crystal	space group	system	method	remark	result
bare Cu(111)	-	C atom (in C6H15InN; bonded to 2 H, N and C) of reacted (3-dimethylaminopropyl)dimethylindium (split into C6H15InN (on Cu) and CH3 (on Cu)), coverage 1.14 per nm²	r2SCAN+rVV10	other products may be lower	C–H bond length 1.10 Å; C–N bond length 1.49 Å; carbon–carbon bond length 1.51 Å; vertical distance above the highest heavy atom of the adsorbate-free surface 3.0 Å
Ir(111) surface with a 1/4 ML (2×2) oxygen overlayer in fcc hollow sites	-	C atom (in C2H5Ga; bonded to 2 H, C and Ga) of reacted GaEt3 (split into C2H5Ga (on Ir and O), C2H5 (on O) and C2H5 (on Ir)), coverage 0.98 per nm²	r2SCAN+rVV10	other products may be lower	C–H bond length 1.09 Å; carbon–carbon bond length 1.53 Å; C–Ga bond length 1.96 Å; vertical distance above the highest heavy atom of the adsorbate-free surface 2.5 Å
clean, distorted cubic TaN(100) surface	-	C atom (bonded to H, O and 2 C) of intact adsorbed iPrOH, coverage 0.65 per nm²	r2SCAN+rVV10	the thin slab distorts; the surface is metastable, as it has a lower form	C–H bond length 1.10 Å; C–O bond length 1.46 Å; carbon–carbon bond length 1.51 Å; vertical distance above the highest heavy atom of the adsorbate-free surface 2.5 Å
clean Rh(111)	-	C atom (in C8H10O2Ru; bonded to 2 H, C and Ru; one of 2 alike) of the adsorbed product of the step Ru(dmbd)(CO)3 → Ru(dmbd)(CO)2* + CO* (dmbd = 2,3-dimethylbutadiene), coverage 1.01 per nm²	r2SCAN+rVV10	the product may have lower forms	C–H bond length 1.08 Å; carbon–carbon bond length 1.42 Å; C–Ru bond length 2.21 Å; vertical distance above the highest heavy atom of the adsorbate-free surface 4.3 Å
hydrogen-passivated Si(100)-2×1 surface with a single H on every dimer atom	-	C atom (in C9H24HfN3; bonded to 3 H and N; one of 3 alike) of the adsorbed product of the step Si-H* + Hf(NEtMe)4 → Si-Hf(NEtMe)3* + HNEtMe, coverage 0.85 per nm²	r2SCAN+rVV10	the product may have lower forms	C–H bond length 1.10 Å; C–N bond length 1.45 Å; vertical distance above the highest heavy atom of the adsorbate-free surface 2.5 Å
bare Mo(110)	-	C atom (in C6H6N; bonded to H and 2 C, and to Mo of the surface; C-C 1.43 to 1.46 Å, C-surface Mo 2.25 Å; one of 2 alike) of the adsorbed product of the step aniline → NHPh* + H* (aniline dissociates at a bond to H), coverage 0.89 per nm²	r2SCAN+rVV10	the product may have lower forms	C–H bond length 1.08 Å; vertical distance above the highest heavy atom of the adsorbate-free surface 2.3 Å
gaseous 1-isopropylcyclopentadiene (iPrCpH)	-	C atom (bonded to 3 H and C; one of 2 alike), isolated molecule	r2SCAN+rVV10	-	C–H bond length 1.09 Å; carbon–carbon bond length 1.52 Å
pristine CoSi$_2$(111) terminated by a complete Si–Co–Si triple layer	-	C atom (bonded to 2 H and 2 C; one of 2 alike) of intact adsorbed BuSH, coverage 0.91 per nm²	r2SCAN+rVV10	-	C–H bond length 1.10 Å; lower end of the C–C bond-length range 1.52 Å; largest bonded C–C distance 1.53 Å; vertical distance above the highest heavy atom of the adsorbate-free surface 3.8 Å
h-BN	P6$_3$/mmc, No. 194	C$_{N}$–H$_{i}$ complex, at the measured lattice, charge 0, C3v symmetry	PBEsol	-	C–H bond length at the defect 1.122 Å
α-cristobalite SiO2(101) with 4.9 single silanols per nm²	-	C atom (bonded to H, 2 C and Sc; C-C 1.41 Å, C-Sc 2.49 Å; one of 10 alike) of intact adsorbed ScCp3, coverage 0.61 per nm²	r2SCAN+rVV10	partly dissociated, with a bond stretched by over 18%	C–H bond length 1.08 Å; vertical distance above the highest heavy atom of the adsorbate-free surface 3.5 Å
bare Ru(0001)	-	C atom (bonded to 3 H and C; one of 2 alike) of intact adsorbed AlMe2(OiPr), coverage 0.99 per nm²	r2SCAN+rVV10	at best metastable, as a reacted form is lower	C–H bond length 1.09 Å; carbon–carbon bond length 1.51 Å; vertical distance above the highest heavy atom of the adsorbate-free surface 3.6 Å
bare NiSi (010) substrate (Pnma axes, b < a, c)	-	C atom (in C2H6Al; bonded to 2 H and Al, and to Si of the surface) of reacted AlMe3 (split into C2H6Al (on Ni and Si) and CH3 (on Si)), coverage 0.89 per nm²	r2SCAN+rVV10	the thin slab distorts; the surface is metastable, as it has a lower form; other products may be lower	C–H bond length 1.09 Å; C–Al bond length 2.00 Å; C–Si(surf) bond length 1.87 Å; vertical distance above the highest heavy atom of the adsorbate-free surface 1.9 Å
4H-SiC	-	C$_{i}$–H$_{i}$ complex, 4H polytype, charge -1, C1 symmetry	HSE06 at r2SCAN's lattice	further local modes may be missing	C–H bond length at the defect 1.090 Å
clean RuAl(110) surface	-	C atom (bonded to H, 2 C and Ru; one of 4 alike) of intact adsorbed (benzene)(1,3-cyclohexadiene)ruthenium, coverage 1.00 per nm²	r2SCAN+rVV10	partly dissociated, with a bond stretched by over 18%; at best metastable, as a reacted form is lower	C–H bond length 1.08 Å; lower end of the C–C bond-length range 1.42 Å; largest bonded C–C distance 1.44 Å; C–Ru bond length 2.28 Å; vertical distance above the highest heavy atom of the adsorbate-free surface 3.2 Å
clean Al(111)	-	C atom (bonded to H and 2 C; one of 3 alike) of intact adsorbed pyridine, coverage 0.91 per nm²	r2SCAN+rVV10	-	C–H bond length 1.08 Å; lower end of the C–C bond-length range 1.38 Å; largest bonded C–C distance 1.39 Å; vertical distance above the highest heavy atom of the adsorbate-free surface 4.5 Å
bare MgO(100)	-	C atom (bonded to 3 H and C) of intact adsorbed acetic acid, coverage 0.71 per nm²	r2SCAN+rVV10	at best metastable, as a reacted form is lower	C–H bond length 1.09 Å; carbon–carbon bond length 1.49 Å; vertical distance above the highest heavy atom of the adsorbate-free surface 3.0 Å